Calculated properties

When the (11-20) facet of Al2PAs (R3m) (d_slab = 5.9 Å) is calculated with DFT-r2SCAN, the electron affinity (EA) is 5.12 eV. When Ga2AlP3 (P3m1) is calculated with LAK, the calculated maximum bandgap in the neighbourhood of the Fermi energy is 2.344 eV and the calculated E_gap (HOMO-LUMO) is 2.344 eV. We ran DFT-PBE on the (11-20) surface of Lu2Pt2BiSb (R3m) (6.9 Å film) (remark: doubtful) and found that its WF is 3.60 eV. We ran PBE+D3(BJ) on a neutral Ga vacancy (site 2 of 4) in InGa2As3 (P1) (24-atom cell, from the pure elements) (remark: doubtful: it includes the strain energy of another functional's geometry) and found that its formation energy is 2.50 eV.